Computed values

| formula | symmetry | system | method | average volume per atom [Å3/atom] |
|---|---|---|---|---|
| Mg$_3$Na$_2$P$_2$S | P4/mmm, No. 123 | biaxially strained by -2.4% in the (001) plane | DFT (r2SCAN) | 18.3 |